[HSEsol] Rb2AgTaS4 in Fddd: formation energy per atom = -1.16 eV per atom
[r²SCAN] orthorhombic CuRhCa in Pnma, #62: formation energy per atom = -0.17 eV per atom
[r²SCAN] C15 Fe2Zr in Fd-3m, #227: formation energy per atom = -0.20 eV per atom; vs measured: formation enthalpy -75 kJ/mol
[r²SCAN] tetragonal PuSbTe in P4/nmm, #129: formation energy per atom = -1.15 eV per atom
[r2SCAN+rVV10] La4SiO2 in Cmcm: formation energy per atom = -1.99 eV per atom
[r²SCAN] Er2O2Te in I4/mmm: formation energy per atom = -3.31 eV per atom
[r²SCAN] tetragonal Os4ThB4 in P4_2/n, #86: formation energy per atom = -0.48 eV per atom
[r2SCAN+rVV10] TaNb2B6 in P6/mmm: formation energy per atom = -0.75 eV per atom
[r²SCAN] ZrNi3Ge2 in Pnma: formation energy per atom = -0.43 eV per atom
[r²SCAN] tetragonal PdNi2Se2 in I4/mmm, #139: formation energy per atom = -0.28 eV per atom
[GGA-PBEsol] orthorhombic Y4AsTe3 in Cmmm, #65: formation energy per atom = -1.48 eV per atom
[r²SCAN] TiFe6Al6 in Immm: formation energy per atom = -0.29 eV per atom
[r²SCAN] Ba4Nb25O40 in P2/m: formation energy per atom = -2.69 eV per atom
[r²SCAN] YMgNi4 in F-43m: formation energy per atom = -0.34 eV per atom
[r2SCAN+D4] AgAu5Si in P4/mmm: formation energy per atom = -0.03 eV per atom
[r²SCAN] CuHg2AlS4 in I-42m: formation energy per atom = -0.57 eV per atom
[r²SCAN] TaTc in Pm-3m: formation energy per atom = -0.58 eV per atom
[GGA-PBEsol] hexagonal Ti3SiN2 in P6_3/mmc, #194: formation energy per atom = -1.55 eV per atom
[r²SCAN] cubic Pb2SrBaO6 in Fm-3m, #225: formation energy per atom = -1.85 eV per atom
[r²SCAN] monoclinic Nb2Mg2O7 in C2/m, #12: formation energy per atom = -2.93 eV per atom
[r²SCAN] hexagonal Fe12Sc2P7 in P-6, #174, spin polarization neglected: formation energy per atom = -0.48 eV per atom
[r2SCAN+U+rVV10] triclinic NbCuO3F in P-1, #2: formation energy per atom = -2.35 eV per atom
[vdW-DF-cx] SbS in P-3m1: formation energy per atom = -0.21 eV per atom
[r²SCAN] Y3IrGa3 in C2/m: formation energy per atom = -0.84 eV per atom